ωB97M-V/C-PCM//B3LYP-D4 run on aqueous oxidation of the Si-H bond of Si(OSiH3)(SiH3)(OH)-H (a cluster model of silicon with oxygen) by HO2⁻, 3 further explicit waters, etchant at 1 mol/L, multistep oxidation (remark: this method missed its lab check) finished: Gibbs energy of the reactant complex relative to the separated reactants (25 °C) = -21.3 kJ/mol, Gibbs energy of the first transition state relative to the separated reactants (Si-O forms, 25 °C) = 9.7 kJ/mol, Gibbs energy of the intermediate relative to the separated reactants (adduct, 25 °C) = -15.2 kJ/mol, Gibbs energy of the product complex relative to the separated reactants (25 °C) = -465.4 kJ/mol